Computed values

Calculations on an In atom (bonded to 5 O; 2.63 Å from the defect) at an O vacancy with one H 2.1 Å away (charge -1; as H on metal; the missing O was bonded to 2 In and 2 Zn; the metals nearest to the vacant site are In at 1.4 Å, Zn at 2.2 Å, Zn at 2.6 Å, Zn at 2.7 Å and In at 2.7 Å) in amorphous multicomponent oxide with In, Ga and Zn cations in a mole ratio of 5:1:6 with LAK on r2SCAN geometries (remark: such values missed their lab check, which had only other elements; a learned potential made the glass; the structure isn't a minimum in HSE06; it may ionize in a larger cell; metals trap two of the electrons, and in HSE06 such forms are almost never as stable as charge +1) yield a ¹¹⁵In nuclear quadrupole coupling constant (C_Q) of -223 MHz.

Calculations on an In atom (bonded to 5 O; 3.64 Å from the defect) at an O vacancy holding two H (charge +2; as one H on metal and a hydroxyl; the missing O was bonded to 2 In and 2 Zn; nearest metals Zn at 2.2 Å, In at 2.2 Å, Zn at 2.3 Å, In at 2.6 Å and In at 2.9 Å) in amorphous In-Zn oxide (In:Zn = 2:1) with HSE06 on r2SCAN geometries (remark: such values missed their lab check, which had only other elements; a learned potential made the glass; includes a lasting rearrangement of the glass) yield a ¹¹⁵In nuclear quadrupole coupling constant (C_Q) of -251 MHz.

Calculations on an In atom (bonded to 6 O at 2.13 to 2.33 Å) in amorphous InGaO_x (In/Ga = 2/1) (pristine, quenched model 3) with r2SCAN (remark: such values missed their lab check, which had only other elements; a learned potential made the glass) yield a ¹¹⁵In nuclear quadrupole coupling constant (C_Q) of 145 MHz and an asymmetry parameter of the nuclear quadrupole interaction of 0.49.

With r2SCAN, we obtain for an In atom (bonded to 6 O; 3.76 Å from the defect) (the lower in coupling of 2 such) at an O vacancy holding two H (charge 0; as two H on metals; the missing O was bonded to 4 In; nearest metals In at 2.1 Å, In at 2.2 Å, In at 2.4 Å, In at 2.6 Å and In at 3.8 Å) in amorphous In-Ga-Zn oxide (In:Ga:Zn = 3:1:1) (remark: such values missed their lab check, which had only other elements; a learned potential made the glass; the structure isn't a minimum in HSE06) a ¹¹⁵In nuclear quadrupole coupling constant (C_Q) of -249 MHz and an asymmetry parameter of the nuclear quadrupole interaction of 0.88.